r2SCAN meta-GGA gives the CaNiIn4 (100) surface (space group Cmcm, #63) (CaNiIn4-terminated, with CaNiIn4 beneath) a surface energy of 0.9 J/m2. r2SCAN meta-GGA predicts that Ta in dilute solid solution in ε-Ag3Sn (space group Pmmn, #59) (remark: it replaces Ag) has a solution energy referenced to the solute chemical potential at saturation of 1.58 eV and a volume change ΔV of 0.2 Å³ per solute atom. r2SCAN with HSE06 band edges predicts that interstitial hydrogen in Ba2SrWO6 (space group R-3, #148) has a number of unpaired electrons (q = +1) of 0.00, a number of unpaired electrons (q = 0) of 1 and a number of unpaired electrons (q = -1) of 0.00. r2SCAN+rVV10 gives SrCdSbBr (space group R-3m, #166) a single-layer thickness (outermost atoms, center to center) of 10.89 Å, a strain ε of the layer when freed from the bulk of -1.2 %, a d_interlayer (bulk) of 13.10 Å and a shortest distance between atoms in adjacent layers of 3.69 Å. HSE06 hybrid DFT gives a vacant selenium site in cadmium selenide (space group P63mc, #186) (site 2b at 1/3 2/3 0.44) (remark: further charges may be stable) an E(2+/0) - E_VBM of 1.12 eV and an E_CBM - E(2+/0) of 0.43 eV. r2SCAN meta-GGA gives the alpha-Sr2Cu(BO3)2 (001) surface (terminated by 2 O, with SrB beneath) a Cu magnetic moment (topmost sites, within atomic spheres) of 0.57 Bohr magnetons. r2SCAN+rVV10 with HSE06 band edges gives fluorine replacing sulfur in Ag3NbSe2S2 (space group Cmm2, #35) a number of unpaired electrons (q = +1) of 0.00, a number of unpaired electrons (q = 0) of 1 and a number of unpaired electrons (q = -1) of 0.00. r2SCAN meta-GGA predicts that the (100) surface of Mg2SiSe4 (space group Pnma) (ending in Mg over 2 Se) has a surface energy of 0.3 J/m2. r2SCAN with HSE06 band edges gives a vacant selenium site in ZnAlPSe (space group R3m, #160) (remark: further charges may be stable) an E(2+/0) - E_VBM of 1.21 eV, an E_CBM - E(2+/0) of 1.70 eV, an E(0/-) - E_VBM of 2.33 eV, an E_CBM - E(0/-) of 0.58 eV, an E(-/2-) - E_VBM of 2.35 eV and an E_CBM - E(-/2-) of 0.56 eV. r2SCAN+rVV10 gives Ge4P3 (space group R-3m, #166) a formation energy from the elements of 0.1 eV per atom. r2SCAN meta-GGA gives the IrSn2 (111) surface (space group Fm-3m, #225) (Sn-terminated, with Ir beneath) an outward relaxation of surface Sn atoms relative to the slab center of -0.06 Å. HSE06 hybrid DFT predicts that a vacant nitrogen site next to aluminum replacing boron in h-boron nitride (remark: Al_B–v_N(-1) has rearranged away from the named sites; some electrons of Al_B(-2) may be the host's own) has an E_b (Fermi energy at the conduction band edge, > 0 is attractive) of 2.66 eV. HSE06 hybrid DFT gives the Ba3Sb4O (011) surface (space group P21/c, #14) (Sb-terminated, with Sb beneath, from the bulk band edges) an electron affinity χ of 3.8 eV. HSE06 hybrid DFT predicts that ruthenium replacing aluminum in sapphire (alumina) (remark: further charges may be stable) has an E(-/3-) - E_VBM of 8.04 eV and an E_CBM - E(-/3-) of 0.06 eV. r2SCAN+rVV10 with HSE06 band edges gives K on Ba's site in Ba4TiSb4 (space group P42/nmc) (in the growth that favours it most) a defect formation enthalpy with the Fermi energy at midgap of 0.35 eV. r2SCAN with HSE06 band edges gives S on As's site in AuAsOS (space group P21) (site 2a at 0.03 0.75 0.59) an emission linewidth at 300 K for electron capture by the +1 charge state of 0.52 eV. r2SCAN with HSE06 band edges gives a vacant boron site in BiB2O4F (space group P32, #145) (site 3a at 0.02 0.4 0.45, in the growth that favours it most) (remark: further charges may be stable) an E_f(q = -3, E_F = E_VBM) of 11.00 eV. r2SCAN meta-GGA gives the CaPtSi (001) surface (space group Pnma, #62) (Ca-terminated, with Pt beneath) an outward relaxation of surface Ca atoms relative to the slab center of -0.13 Å. r2SCAN meta-GGA predicts that argon hopping between interstitial positions in zinc selenide (q = 0) (remark: this method missed its lab check) has a migration energy barrier for 3D percolation of 0.57 eV. r2SCAN+rVV10 predicts that a (100)-oriented surface of altaite (lead telluride) (PbTe-terminated, with PbTe beneath) has a computed surface gap of 1.02 eV. r2SCAN with HSE06 band edges predicts that a vacant silver site in silver nitrate (space group R3c, #161) (remark: further charges may be stable) has a number of unpaired electrons (q = 0) of 1 and a number of unpaired electrons (q = -1) of 0.00. r2SCAN+rVV10 with HSE06 band edges predicts that tellurium replacing antimony in Ba5Sb4 (space group Cmce, #64) (site 8d at 0.2 0 0, in the growth that favours it most) has an E_f(q = +1, E_F = E_VBM) of -0.02 eV, an E_f(q = 0, E_F = E_VBM) of 0.32 eV and an E_f(q = -1, E_F = E_VBM) of 0.75 eV. HSE06 hybrid DFT predicts that interstitial fluorine in B-tantalum pentoxide has an E(2+/+) - E_VBM of 1.91 eV, an E_CBM - E(2+/+) of 2.79 eV, an E(+/-) - E_VBM of 1.99 eV and an E_CBM - E(+/-) of 2.72 eV. HSE06 hybrid DFT predicts that the gadolinium aluminate (110) surface (space group Imma, #74) (terminated by half a plane of GdO, with O beneath, from the bulk band edges) has an electron affinity χ of 1.4 eV.